Simulation summary

When vanadium hafnium niobium carbide (VHfNbC₃) (P3m1) is calculated with LDA, the density of states within about 0.4 eV of the Fermi energy is 0.350 states/eV per atom.
When a neutral Zn-on-Ag antisite in MgAgZn2 (I-4m2) (32-atom cell) is calculated with HSE12, the density of states within about 0.4 eV of the Fermi energy is 0.217 states/eV per atom.
When Si substituting for As in LuPtAs (P63/mmc) (8.33% Si) is calculated with GGA-PBEsol, the density of states within about 0.4 eV of the Fermi energy is 0.329 states/eV per atom.
We ran HSEsol on Ta5W2CN6 (P3m1) and found that its density of states within about 0.4 eV of the Fermi energy is 0.232 states/eV per atom.
We ran GGA-PBEsol on a Ta_{Ge} center in tetragonal MoGe₂ (1 in 18) and found that its density of states within about 0.4 eV of the Fermi energy is 0.287 states/eV per atom.
We ran HSE on Sn substituting for Al (site 1 of 2) in Al4Hf2ZrC6 (R-3m) (1 in 16) and found that its density of states within about 0.4 eV of the Fermi energy is 0.073 states/eV per atom.
When a V_{Si}⁰ center in platinum silver silicide (Pt₅AgSi) (P4/mmm) (28-atom cell) is calculated with r²SCAN, the density of states within about 0.4 eV of the Fermi energy is 0.719 states/eV per atom.
When a Si_{S} center in 2H-TaS₂ (1 in 16) is calculated with vdW-DF3-opt1, the density of states within about 0.4 eV of the Fermi energy is 0.645 states/eV per atom.
When an Al_{Si} center (next to 6 Si) in ordered Ge₀.₁₂₅Si₀.₈₇₅ (R-3m) (1 in 28) is calculated with LDA, the density of states within about 0.4 eV of the Fermi energy is 0.481 states/eV per atom.
When Ti₄Ga₂CN (P-3m1) is calculated with r2SCAN+SOC, the density of states within about 0.4 eV of the Fermi energy is 0.385 states/eV per atom.
We ran HSE on a Sb_{Si} center in ordered Sn₀.₅Ge₀.₂₅Si₀.₂₅ (P-6m2) (1 in 8) (remark: doubtful) and found that its density of states within about 0.4 eV of the Fermi energy is 0.167 states/eV per atom.
We ran r2SCAN+D3(BJ) on a Sb_{S} center in TaPt₂SSe₅ (P3m1) (1 in 4) and found that its density of states within about 0.4 eV of the Fermi energy is 0.279 states/eV per atom.
When a V_{P}⁰ center in Sc₈P₃Te₃S (R-3m) (30-atom cell) is calculated with r2SCAN+rVV10, the density of states within about 0.4 eV of the Fermi energy is 0.524 states/eV per atom.
We ran HSE on a Co_{Rh} center in Mg₂RhAl₃ intermetallic (R-3m) (1 in 4) and found that its density of states within about 0.4 eV of the Fermi energy is 0.299 states/eV per atom.
We ran GGA-PBEsol on IrPd₃Al₄ intermetallic (R3) and found that its density of states within about 0.4 eV of the Fermi energy is 0.387 states/eV per atom.
When zirconium tungsten telluride (ZrW₂Te₆) (P-31m) is calculated with r2SCAN+rVV10, the density of states within about 0.4 eV of the Fermi energy is 0.486 states/eV per atom.
We ran PBEsol+SOC on Pd substituting for Sn in δ-AuSn (P63/mmc) (25% Pd) and found that its density of states within about 0.4 eV of the Fermi energy is 0.482 states/eV per atom.
We ran r²SCAN on a V_{Cu}⁰ center (site 1 of 2) in Y₅ScCu₄ intermetallic (P4/mmm) (40-atom cell) and found that its density of states within about 0.4 eV of the Fermi energy is 0.932 states/eV per atom.
When a Hᵢ⁰ center in Pt₃Sn₂ intermetallic (Cmcm) (30-atom cell) is calculated with r²SCAN, the density of states within about 0.4 eV of the Fermi energy is 0.348 states/eV per atom.
We ran r2SCAN+D3(BJ)-ATM on a Vac_{Ti}⁰ center (site 1 of 2) in zirconium titanium vanadium sulfide (ZrTi₂VS₈) (P-1) (36-atom cell) and found that its density of states within about 0.4 eV of the Fermi energy is 0.341 states/eV per atom, its net μ_spin per cell is 0.000 μ_B and its highest spin moment of any atom is 0.000 μ_B.
We ran TASK on a V_{Pt}⁰ center (site 4 of 4) in ordered PtS₀.₇₅Te₁.₂₅ (P3m1) (36-atom cell) and found that its density of states within about 0.4 eV of the Fermi energy is 0.330 states/eV per atom.
When a Ge_{Al} center in iron aluminum silicide (Fe₂Al₃Si) (Fd-3m) (1 in 12) is calculated with LDA, the density of states within about 0.4 eV of the Fermi energy is 0.577 states/eV per atom.
When Ta₂CoNi₅Al₄ intermetallic (I4/mmm) is calculated with HSE, the density of states within about 0.4 eV of the Fermi energy is 0.488 states/eV per atom and the mixing enthalpy with respect to P4/mmm TaCo₃Al₂ and P4/mmm TaNi₃Al₂ is 16.97 meV/atom.
When a Cuᵢ⁰ center in Ta₂W₂SSe₇ (Pm) (24-atom cell) is calculated with vdW-DF-cx, the density of states within about 0.4 eV of the Fermi energy is 0.407 states/eV per atom.